DFT results

Within r²SCAN+rVV10, Y3RuI3 [P21/m] is found to have a current spin polarization P (majority minus minority) of 0.0 %, an RMS Fermi velocity v_F,rms of 1.81 10⁵ m/s, a minimum directional plasma frequency of 0.38 eV, a product of bulk resistivity and electron mean free path of 140.9 10⁻¹⁶ Ω m², a best-axis ρλ product of 62.6 10⁻¹⁶ Ω m² and a resistivity times electron mean free path along the axis where the product is largest of 452.9 10⁻¹⁶ Ω m².
D024 Pd3Th was studied in DFT-r2SCAN, where its current spin polarization P (majority minus minority) equals 0.0 %, its minimum directional plasma frequency equals 3.07 eV, its maximum directional plasma frequency ω_p,max equals 3.12 eV, its product of bulk resistivity and electron mean free path equals 33.1 10⁻¹⁶ Ω m², its best-axis ρλ product equals 30.3 10⁻¹⁶ Ω m² and its resistivity times electron mean free path along the axis where the product is largest equals 34.6 10⁻¹⁶ Ω m².
Within DFT-r2SCAN, SrSn3 [R-3m] is found to have a current spin polarization P (majority minus minority) of 0.0 %, a minimum directional plasma frequency of 3.26 eV, a maximum directional plasma frequency ω_p,max of 3.53 eV, a product of bulk resistivity and electron mean free path of 27.5 10⁻¹⁶ Ω m², a best-axis ρλ product of 25.3 10⁻¹⁶ Ω m² and a resistivity times electron mean free path along the axis where the product is largest of 28.8 10⁻¹⁶ Ω m².
Within r²SCAN+rVV10, V3AsN [Cmcm] is found to have a current spin polarization P (majority minus minority) of 0.0 %, an RMS Fermi velocity v_F,rms of 2.66 10⁵ m/s, a minimum directional plasma frequency of 2.86 eV, a product of bulk resistivity and electron mean free path of 14.8 10⁻¹⁶ Ω m², a best-axis ρλ product of 13.7 10⁻¹⁶ Ω m² and a resistivity times electron mean free path along the axis where the product is largest of 16.8 10⁻¹⁶ Ω m².
CFeNb2 [P6_3/mmc, #194] was studied in DFT-r2SCAN, where its current spin polarization P (majority minus minority) equals 24 %, its minimum directional plasma frequency equals 3.07 eV, its maximum directional plasma frequency ω_p,max equals 3.63 eV, its product of bulk resistivity and electron mean free path equals 15.2 10⁻¹⁶ Ω m², its best-axis ρλ product equals 13.7 10⁻¹⁶ Ω m² and its resistivity times electron mean free path along the axis where the product is largest equals 19.5 10⁻¹⁶ Ω m².
Within DFT-r2SCAN, AsSe3Zr3 [Cm, #8] is found to have a current spin polarization P (majority minus minority) of 0.0 %, a minimum directional plasma frequency of 2.11 eV, a maximum directional plasma frequency ω_p,max of 2.93 eV, a product of bulk resistivity and electron mean free path of 28.4 10⁻¹⁶ Ω m², a best-axis ρλ product of 24.2 10⁻¹⁶ Ω m² and a resistivity times electron mean free path along the axis where the product is largest of 42.8 10⁻¹⁶ Ω m².
Within r²SCAN+rVV10, CuS [R-3m] is found to have a current spin polarization P (majority minus minority) of 0.0 %, an RMS Fermi velocity v_F,rms of 5.36 10⁵ m/s, a minimum directional plasma frequency of 1.68 eV, a product of bulk resistivity and electron mean free path of 17.0 10⁻¹⁶ Ω m², a best-axis ρλ product of 12.1 10⁻¹⁶ Ω m² and a resistivity times electron mean free path along the axis where the product is largest of 91.9 10⁻¹⁶ Ω m².
Within DFT-r2SCAN, LuPt2Si [Pnma, #62] is found to have a current spin polarization P (majority minus minority) of 0.0 %, a minimum directional plasma frequency of 2.50 eV, a maximum directional plasma frequency ω_p,max of 3.45 eV, a product of bulk resistivity and electron mean free path of 22.5 10⁻¹⁶ Ω m², a best-axis ρλ product of 18.6 10⁻¹⁶ Ω m² and a resistivity times electron mean free path along the axis where the product is largest of 35.9 10⁻¹⁶ Ω m².
Within DFT-r2SCAN, HfSnTi [P6_3/mmc, #194] is found to have a current spin polarization P (majority minus minority) of 0.0 %, a minimum directional plasma frequency of 1.32 eV, a maximum directional plasma frequency ω_p,max of 2.05 eV, a product of bulk resistivity and electron mean free path of 64.5 10⁻¹⁶ Ω m², a best-axis ρλ product of 42.0 10⁻¹⁶ Ω m² and a resistivity times electron mean free path along the axis where the product is largest of 88.1 10⁻¹⁶ Ω m².
Within DFT-r2SCAN, PPdSr [P6_3/mmc, #194] is found to have a current spin polarization P (majority minus minority) of 0.0 %, a minimum directional plasma frequency of 0.82 eV, a maximum directional plasma frequency ω_p,max of 5.93 eV, a product of bulk resistivity and electron mean free path of 16.1 10⁻¹⁶ Ω m², a best-axis ρλ product of 10.9 10⁻¹⁶ Ω m² and a resistivity times electron mean free path along the axis where the product is largest of 310.8 10⁻¹⁶ Ω m².
Within DFT-r2SCAN, NPdScZr [Cmcm, #63] is found to have a current spin polarization P (majority minus minority) of 0.0 %, a minimum directional plasma frequency of 2.16 eV, a maximum directional plasma frequency ω_p,max of 3.93 eV, a product of bulk resistivity and electron mean free path of 19.8 10⁻¹⁶ Ω m², a best-axis ρλ product of 12.3 10⁻¹⁶ Ω m² and a resistivity times electron mean free path along the axis where the product is largest of 32.9 10⁻¹⁶ Ω m².
Within r²SCAN+rVV10, BaIr [P6_3/mmc, #194] is found to have a current spin polarization P (majority minus minority) of 0.0 %, an RMS Fermi velocity v_F,rms of 7.97 10⁵ m/s, a minimum directional plasma frequency of 1.85 eV, a product of bulk resistivity and electron mean free path of 18.5 10⁻¹⁶ Ω m², a best-axis ρλ product of 7.5 10⁻¹⁶ Ω m² and a resistivity times electron mean free path along the axis where the product is largest of 67.6 10⁻¹⁶ Ω m².
Mo2Ni3Ga8 [I-43d] was studied in DFT-r2SCAN, where its current spin polarization P (majority minus minority) equals 0.0 %, its minimum directional plasma frequency equals 0.91 eV, its maximum directional plasma frequency ω_p,max equals 0.91 eV, its product of bulk resistivity and electron mean free path equals 113.3 10⁻¹⁶ Ω m², its best-axis ρλ product equals 113.3 10⁻¹⁶ Ω m² and its resistivity times electron mean free path along the axis where the product is largest equals 113.3 10⁻¹⁶ Ω m².
BSc2 [R-3m, #166] was studied in DFT-r2SCAN, where its current spin polarization P (majority minus minority) equals 0.0 %.
BrCa2Zn2 [P6_3/mmc, #194] was studied in r²SCAN+rVV10, where its current spin polarization P (majority minus minority) equals 0.0 %, its RMS Fermi velocity v_F,rms equals 5.76 10⁵ m/s, its minimum directional plasma frequency equals 0.53 eV, its product of bulk resistivity and electron mean free path equals 23.1 10⁻¹⁶ Ω m², its best-axis ρλ product equals 15.7 10⁻¹⁶ Ω m² and its resistivity times electron mean free path along the axis where the product is largest equals 486.5 10⁻¹⁶ Ω m².
Within DFT-r2SCAN, Ga2PaRu [Cmcm, #63] is found to have a current spin polarization P (majority minus minority) of 0.0 %.
Ga8Rh3Y3 [Immm, #71] was studied in DFT-r2SCAN, where its current spin polarization P (majority minus minority) equals 0.0 %, its minimum directional plasma frequency equals 2.27 eV, its maximum directional plasma frequency ω_p,max equals 3.49 eV, its product of bulk resistivity and electron mean free path equals 20.7 10⁻¹⁶ Ω m², its best-axis ρλ product equals 16.6 10⁻¹⁶ Ω m² and its resistivity times electron mean free path along the axis where the product is largest equals 30.8 10⁻¹⁶ Ω m².
Ge3Li2Sr3 [Cmcm, #63] was studied in r²SCAN+rVV10, where its current spin polarization P (majority minus minority) equals 0.0 %, its RMS Fermi velocity v_F,rms equals 3.43 10⁵ m/s, its minimum directional plasma frequency equals 1.17 eV, its product of bulk resistivity and electron mean free path equals 36.9 10⁻¹⁶ Ω m², its best-axis ρλ product equals 21.8 10⁻¹⁶ Ω m² and its resistivity times electron mean free path along the axis where the product is largest equals 101.9 10⁻¹⁶ Ω m².
Within r²SCAN+rVV10, CaZn [Cmcm, #63] is found to have a current spin polarization P (majority minus minority) of 0.0 %, an RMS Fermi velocity v_F,rms of 5.81 10⁵ m/s, a minimum directional plasma frequency of 3.74 eV, a product of bulk resistivity and electron mean free path of 12.1 10⁻¹⁶ Ω m², a best-axis ρλ product of 8.2 10⁻¹⁶ Ω m² and a resistivity times electron mean free path along the axis where the product is largest of 20.2 10⁻¹⁶ Ω m².
Within DFT-r2SCAN, PaRuSn [P-62m] is found to have a current spin polarization P (majority minus minority) of 0.0 %, a minimum directional plasma frequency of 1.49 eV, a maximum directional plasma frequency ω_p,max of 2.27 eV, a product of bulk resistivity and electron mean free path of 48.0 10⁻¹⁶ Ω m², a best-axis ρλ product of 31.4 10⁻¹⁶ Ω m² and a resistivity times electron mean free path along the axis where the product is largest of 65.3 10⁻¹⁶ Ω m².
Within DFT-r2SCAN, CuMo3Te4 [P-1, #2] is found to have a current spin polarization P (majority minus minority) of 0.0 %, a minimum directional plasma frequency of 0.84 eV, a maximum directional plasma frequency ω_p,max of 1.39 eV, a product of bulk resistivity and electron mean free path of 73.4 10⁻¹⁶ Ω m², a best-axis ρλ product of 52.7 10⁻¹⁶ Ω m² and a resistivity times electron mean free path along the axis where the product is largest of 119.1 10⁻¹⁶ Ω m².
Within r²SCAN+rVV10, Cl2La3Si3 [C2/m, #12] is found to have a current spin polarization P (majority minus minority) of 0.0 %, an RMS Fermi velocity v_F,rms of 3.34 10⁵ m/s, a minimum directional plasma frequency of 0.62 eV, a product of bulk resistivity and electron mean free path of 51.2 10⁻¹⁶ Ω m², a best-axis ρλ product of 22.8 10⁻¹⁶ Ω m² and a resistivity times electron mean free path along the axis where the product is largest of 325.9 10⁻¹⁶ Ω m².
BaSi [Cmcm] was studied in r²SCAN+rVV10, where its current spin polarization P (majority minus minority) equals 0.0 %, its RMS Fermi velocity v_F,rms equals 3.83 10⁵ m/s, its minimum directional plasma frequency equals 1.16 eV, its product of bulk resistivity and electron mean free path equals 69.9 10⁻¹⁶ Ω m², its best-axis ρλ product equals 39.1 10⁻¹⁶ Ω m² and its resistivity times electron mean free path along the axis where the product is largest equals 139.4 10⁻¹⁶ Ω m².
Within DFT-r2SCAN, YPtGe [Pnma] is found to have a current spin polarization P (majority minus minority) of 0.0 %, a minimum directional plasma frequency of 3.54 eV, a maximum directional plasma frequency ω_p,max of 4.88 eV, a product of bulk resistivity and electron mean free path of 17.7 10⁻¹⁶ Ω m², a best-axis ρλ product of 12.0 10⁻¹⁶ Ω m² and a resistivity times electron mean free path along the axis where the product is largest of 25.7 10⁻¹⁶ Ω m².
Au2GaMg [Fm-3m, #225] was studied in DFT-r2SCAN, where its current spin polarization P (majority minus minority) equals 0.0 %, its minimum directional plasma frequency equals 7.88 eV, its maximum directional plasma frequency ω_p,max equals 7.88 eV, its product of bulk resistivity and electron mean free path equals 10.0 10⁻¹⁶ Ω m², its best-axis ρλ product equals 10.0 10⁻¹⁶ Ω m² and its resistivity times electron mean free path along the axis where the product is largest equals 10.0 10⁻¹⁶ Ω m².
ScFeGa4Si [P4/mmm] was studied in DFT-r2SCAN, where its current spin polarization P (majority minus minority) equals 0.0 %, its minimum directional plasma frequency equals 2.82 eV, its maximum directional plasma frequency ω_p,max equals 4.21 eV, its product of bulk resistivity and electron mean free path equals 19.0 10⁻¹⁶ Ω m², its best-axis ρλ product equals 15.9 10⁻¹⁶ Ω m² and its resistivity times electron mean free path along the axis where the product is largest equals 31.5 10⁻¹⁶ Ω m².
Within DFT-r2SCAN, Al2IrRh [P4/mmm, #123] is found to have a current spin polarization P (majority minus minority) of 0.0 %.
In3Pd2 [P-3m1, #164] was studied in r²SCAN+rVV10, where its current spin polarization P (majority minus minority) equals 0.0 %, its RMS Fermi velocity v_F,rms equals 9.86 10⁵ m/s, its minimum directional plasma frequency equals 4.82 eV, its product of bulk resistivity and electron mean free path equals 14.8 10⁻¹⁶ Ω m², its best-axis ρλ product equals 13.1 10⁻¹⁶ Ω m² and its resistivity times electron mean free path along the axis where the product is largest equals 19.6 10⁻¹⁶ Ω m².
Bi3KTeTi3 [R-3m, #166] was studied in DFT-r2SCAN, where its current spin polarization P (majority minus minority) equals 0.0 %, its minimum directional plasma frequency equals 0.47 eV, its maximum directional plasma frequency ω_p,max equals 2.49 eV, its product of bulk resistivity and electron mean free path equals 39.9 10⁻¹⁶ Ω m², its best-axis ρλ product equals 27.1 10⁻¹⁶ Ω m² and its resistivity times electron mean free path along the axis where the product is largest equals 727.7 10⁻¹⁶ Ω m².
GaZr7 [C2/c, #15] was studied in DFT-r2SCAN, where its current spin polarization P (majority minus minority) equals 0.0 %, its minimum directional plasma frequency equals 1.75 eV, its maximum directional plasma frequency ω_p,max equals 2.26 eV, its product of bulk resistivity and electron mean free path equals 24.1 10⁻¹⁶ Ω m², its best-axis ρλ product equals 19.9 10⁻¹⁶ Ω m² and its resistivity times electron mean free path along the axis where the product is largest equals 32.9 10⁻¹⁶ Ω m².
AgAu7CoCu2O2 [P3m1, #156] was studied in r²SCAN+rVV10, where its current spin polarization P (majority minus minority) equals 0.0 %, its RMS Fermi velocity v_F,rms equals 10.24 10⁵ m/s, its minimum directional plasma frequency equals 1.13 eV, its product of bulk resistivity and electron mean free path equals 13.1 10⁻¹⁶ Ω m², its best-axis ρλ product equals 8.9 10⁻¹⁶ Ω m² and its resistivity times electron mean free path along the axis where the product is largest equals 239.8 10⁻¹⁶ Ω m².
AgZrTe5 [Cmcm] was studied in r²SCAN+rVV10, where its current spin polarization P (majority minus minority) equals 0.0 %, its RMS Fermi velocity v_F,rms equals 7.72 10⁵ m/s, its minimum directional plasma frequency equals 0.41 eV, its product of bulk resistivity and electron mean free path equals 34.0 10⁻¹⁶ Ω m², its best-axis ρλ product equals 15.4 10⁻¹⁶ Ω m² and its largest principal plasma frequency equals 5.15 eV.